Si vacancy close to the interface between pseudomorphic Si and the underlying Si$_{0.75}$Ge$_{0.25}$(001), 7.4 Å from interface 1 into the Si, bonded to 4 Si atoms by hybrid DFT (HSE06) (remark: one site in one model; one charge is only metastable; this method missed its lab check) -> vertical level above valence band of Si0.75Ge0.25 (charge +1 to 0) 0.08 eV, relaxation energy after the vertical transition (charge +1 to 0) 0.13 eV, mass-weighted displacement ΔQ between the charge states (+1/0) 5.5 amu^½ Å